First-principles data

Ta_1 on Cu(110) by transition-state theory on RPBE with r²SCAN+rVV10's prefactor (remark: the same calculation in r2SCAN+rVV10 missed its lab check on barriers; the adatom is metastable, as it's lower once it enters or rearranges the surface; the prefactor is assumed, and may be tenfold off; only a scale, as the barrier is under 3 kT) → Γex per path for adatom exchange with a surface atom at 25 °C 5.6e+11 s⁻¹, Γex per path for adatom exchange with a surface atom at 100 °C 8.1e+11 s⁻¹, Γex per path for adatom exchange with a surface atom at 250 °C 1.2e+12 s⁻¹, Γex per path for adatom exchange with a surface atom at 400 °C 1.5e+12 s⁻¹